compound, theory, remark, result
interface of Sn0.09375Ge0.90625 with Sn0.125Ge0.875 (substrate: Ge(001)), HSE06 + spin-orbit coupling, -, conduction band offset Ec(Ge0.875Sn0.125) − Ec(Ge0.90625Sn0.09375) -0.0190 eV; valence band offset Ev(Ge0.90625Sn0.09375) − Ev(Ge0.875Sn0.125) -0.0567 eV; calculated energy gap of Sn0.09375Ge0.90625 0.459 eV
AgNbO3/NaTa0.25Nb0.75O3 on GdScO3(001), a dielectric-dependent hybrid + spin-orbit coupling, this method failed a lab check: barrier for electrons, conduction band offset Ec(NaTa0.25Nb0.75O3) − Ec(AgNbO3) 0.286 eV
interface of In0.125Al0.3125Ga0.5625As with Ge (substrate: Ge(110)), HSE06 + spin-orbit coupling, this method failed a lab check: barrier for electrons, conduction band offset Ec(Ge) − Ec(In0.125Al0.3125Ga0.5625As) -0.174 eV
β-Al0.25Ga1.75O3/β-Al1.5Ga0.5O3 on β-Al0.5Ga1.5O3(001), a dielectric-dependent hybrid + spin-orbit coupling, -, conduction band offset Ec(β-Al1.5Ga0.5O3) − Ec(β-Al0.25Ga1.75O3) 1.13 eV; calculated energy gap of β-Al0.25Ga1.75O3 5.35 eV; calculated energy gap of β-Al1.5Ga0.5O3 6.75 eV
interface of Ga0.375In0.625Sb with AlSb0.875As0.125 (substrate: In0.25Al0.75Sb(001)), HSE06 + spin-orbit coupling, -, conduction band offset Ec(AlAs0.125Sb0.875) − Ec(In0.625Ga0.375Sb) 0.595 eV; valence band offset Ev(In0.625Ga0.375Sb) − Ev(AlAs0.125Sb0.875) 0.474 eV; calculated energy gap of Ga0.375In0.625Sb 0.177 eV; calculated energy gap of AlSb0.875As0.125 1.25 eV
In0.4375Ga0.5625As/Al0.375Ga0.625As0.625Sb0.375 on GaAs(001), HSE06 + spin-orbit coupling, -, conduction band offset Ec(Al0.375Ga0.625As0.625Sb0.375) − Ec(In0.4375Ga0.5625As) 0.654 eV; valence band offset Ev(In0.4375Ga0.5625As) − Ev(Al0.375Ga0.625As0.625Sb0.375) -0.179 eV; calculated energy gap of In0.4375Ga0.5625As 0.784 eV; calculated energy gap of Al0.375Ga0.625As0.625Sb0.375 1.26 eV
interface of Ga0.8125In0.1875Sb with AlSb0.75As0.25 (substrate: AlSb0.75As0.25(001)), HSE06 + spin-orbit coupling, -, conduction band offset Ec(AlAs0.25Sb0.75) − Ec(In0.1875Ga0.8125Sb) 0.300 eV; valence band offset Ev(In0.1875Ga0.8125Sb) − Ev(AlAs0.25Sb0.75) 0.705 eV; calculated energy gap of Ga0.8125In0.1875Sb 0.468 eV; calculated energy gap of AlSb0.75As0.25 1.47 eV
In0.25Ga0.75As0.3125Sb0.6875/In0.25Al0.75As0.125Sb0.875 on InAs(001), HSE06 + spin-orbit coupling, -, conduction band offset Ec(In0.25Al0.75As0.125Sb0.875) − Ec(In0.25Ga0.75As0.3125Sb0.6875) 0.798 eV; valence band offset Ev(In0.25Ga0.75As0.3125Sb0.6875) − Ev(In0.25Al0.75As0.125Sb0.875) 0.202 eV; calculated energy gap of In0.25Ga0.75As0.3125Sb0.6875 0.336 eV; calculated energy gap of In0.25Al0.75As0.125Sb0.875 1.34 eV